Simulation summary

formula  system  method  remark  result
amorphous Ga2O3  O atom (neighbours Ga at 1.87 Å (which has 4 O), Ga at 1.90 Å (4 O), Ga at 1.92 Å (4 O); 2.81 Å from the defect) at an O vacancy (charge 0; the missing O was bonded to 3 Ga; nearest metals Ga at 1.5 Å, Ga at 1.6 Å, Ga at 2.2 Å, Ga at 3.4 Å and Ga at 3.5 Å)  r2SCAN  such values missed their lab check; a learned potential made the glass  ¹⁷O quadrupolar coupling constant C_Q 5.77 MHz; asymmetry parameter of the nuclear quadrupole interaction 0.61
amorphous In-Ga-Zn oxide (In:Ga:Zn = 3:1:2)  O atom (bonded to 1 In, 1 Ga and 2 Zn; 3.50 Å from the defect) at interstitial H (charge +1; as a hydroxyl; nearest metals Ga at 2.7 Å, In at 2.8 Å, In at 2.8 Å, In at 2.8 Å and Zn at 2.9 Å)  HSE06 on r2SCAN geometries  such values missed their lab check; a learned potential made the glass; includes a lasting rearrangement of the glass; the sign means little, as η is near 1  ¹⁷O quadrupolar coupling constant C_Q 2.52 MHz
amorphous InGaZnO$_{4}$ quenched at 3 K/ps  O atom (bonded to 1 In, 1 Ga and 1 Zn; to 1 In and 1 Ga without the defect; 3.05 Å from the defect) at an O vacancy (charge 0; the missing O was bonded to 2 In, 1 Ga and 1 Zn; nearest metals Ga at 1.5 Å, Zn at 1.8 Å, In at 2.0 Å, In at 2.5 Å and Zn at 3.3 Å)  HSE06 on r2SCAN geometries  such values missed their lab check; a learned potential made the glass  ¹⁷O quadrupolar coupling constant C_Q 3.80 MHz
non-crystalline In$_{2}$O$_{3}$  O atom (bonded to 3 In; 2.86 Å from the defect) at interstitial H (charge -1; as a hydroxyl; nearest metals In at 2.6 Å, In at 2.7 Å, In at 2.8 Å, In at 2.8 Å and In at 3.1 Å)  LAK on r2SCAN geometries  such values missed their lab check; a learned potential made the glass; it may ionize in a larger cell; metals trap two of the electrons, and in HSE06 such forms are almost never as stable as charge +1; includes a lasting rearrangement of the glass  ¹⁷O quadrupolar coupling constant C_Q 5.66 MHz
amorphous In-Zn oxide (In:Zn = 5:1)  O atom (bonded to 3 In; 3.40 Å from the defect) at interstitial H (charge -1; as H on metal; nearest metals In at 1.9 Å, In at 2.0 Å, In at 2.7 Å, In at 2.9 Å and In at 3.4 Å)  LAK on r2SCAN geometries  such values missed their lab check; a learned potential made the glass; usually not the lowest form at this charge; includes a lasting rearrangement of the glass  ¹⁷O quadrupolar coupling constant C_Q 5.10 MHz
amorphous oxide with a metal composition of In:Ga:Zn = 4:1:1  O atom (bonded to 3 In and 1 Ga; 2.79 Å from the defect) at an O vacancy (charge 0; the missing O was bonded to 4 In; nearest metals In at 1.7 Å, In at 1.9 Å, In at 2.4 Å, In at 2.7 Å and In at 3.5 Å)  r2SCAN  such values missed their lab check; a learned potential made the glass  ¹⁷O quadrupolar coupling constant C_Q 4.10 MHz; asymmetry parameter of the nuclear quadrupole interaction 0.44
amorphous In-Ga-Zn oxide (In:Ga:Zn = 1:1:2)  O atom (bonded to 2 In and 2 Zn at 1.95 to 2.21 Å), defect-free, quenched sample 6  HSE06 on r2SCAN geometries  such values missed their lab check; a learned potential made the glass  ¹⁷O quadrupolar coupling constant C_Q 2.27 MHz
amorphous In-Ga-Zn oxide (In:Ga:Zn = 2:2:1)  O atom (bonded to 3 Ga; 2.38 Å from the defect) at interstitial H (charge -1; as H on metal; nearest metals Ga at 1.7 Å, Zn at 1.8 Å, Zn at 2.7 Å, Ga at 3.0 Å and Ga at 3.1 Å)  LAK on r2SCAN geometries  such values missed their lab check; a learned potential made the glass; usually not the lowest form at this charge  ¹⁷O quadrupolar coupling constant C_Q 4.29 MHz